Computed values

a-InGaO (In:Ga = 1:1), In atom (bonded to 5 O; to 6 O without the defect; 2.38 Å from the defect) at an O vacancy holding one H (charge -1; as H on metal; the missing O was bonded to 2 In and 1 Ga; nearest metals Ga at 1.7 Å, In at 2.3 Å, In at 2.4 Å, Ga at 3.1 Å and In at 3.2 Å) by HSE06 on r2SCAN geometries (remark: such values missed their lab check, which had only other elements; a learned potential made the glass; metals trap two of the electrons, and in HSE06 such forms are almost never as stable as charge +1; the sign means little, as η is near 1) -> ¹¹⁵In NQCC (C_Q) -275 MHz
reduced-density amorphous InGaZnO4 (ρ = 4.75 g cm⁻³), In atom (bonded to 5 O; 3.56 Å from the defect) at an O vacancy holding one H (charge +1; as H on metal; the missing O was bonded to 1 In and 3 Zn; nearest metals Zn at 1.9 Å, In at 1.9 Å, Zn at 2.0 Å, Zn at 3.1 Å and Zn at 3.2 Å) by r2SCAN (remark: such values missed their lab check, which had only other elements; a learned potential made the glass; the sign means little, as η is near 1) -> ¹¹⁵In NQCC (C_Q) 242 MHz, EFG asymmetry parameter η 0.91
amorphous phase of In-Ga-Zn-O with 3:1:2 cation stoichiometry, In atom (bonded to 6 O; 3.89 Å from the defect) at interstitial H (charge -1; as H on metal; nearest metals In at 1.8 Å, In at 2.0 Å, In at 2.8 Å, In at 3.0 Å and In at 3.4 Å) by r2SCAN (remark: such values missed their lab check, which had only other elements; a learned potential made the glass; usually not the lowest form at this charge; includes a lasting rearrangement of the glass) -> ¹¹⁵In NQCC (C_Q) 182 MHz, EFG asymmetry parameter η 0.80
amorphous phase of In-Ga-Zn-O with 3:1:1 cation stoichiometry, In atom (bonded to 5 O; to 6 O without the defect; 2.66 Å from the defect) (the lower in coupling of 2 such) at an O vacancy (charge +2; the missing O was bonded to 4 In; nearest metals In at 2.4 Å, Ga at 2.4 Å, In at 2.6 Å, In at 2.7 Å and In at 2.7 Å) by r2SCAN (remark: such values missed their lab check, which had only other elements; a learned potential made the glass; the structure isn't a minimum in HSE06) -> ¹¹⁵In NQCC (C_Q) 149 MHz, EFG asymmetry parameter η 0.82